DFT results

We ran DFT-r2SCAN on NbNi6V (Pmm2, no. 25) and found that its 4d orbital population per Nb atom (occupied states) is 4.5, its niobium 4d band centre (filled states only, Fermi level at zero) is -3.37 eV, its 3d orbital population per V atom (occupied states) is 3.9, its vanadium 3d band centre (filled states only, Fermi level at zero) is -2.43 eV, its 3d orbital population per Ni atom (occupied states) is 8.8 and its nickel 3d band centre (filled states only, Fermi level at zero) is -2.27 eV.
We ran DFT-r2SCAN on La2RhSi (P21/m, no. 11) and found that its 44 component of the elastic stiffness tensor in Voigt notation is 12.6 GPa, its 55 component of the elastic stiffness tensor in Voigt notation is 26.0 GPa, its 66 component of the elastic stiffness tensor in Voigt notation is 15.1 GPa, its 15 component of the elastic stiffness tensor in Voigt notation is -7.8 GPa, its 25 component of the elastic stiffness tensor in Voigt notation is -12.6 GPa and its 35 component of the elastic stiffness tensor in Voigt notation is -2.4 GPa.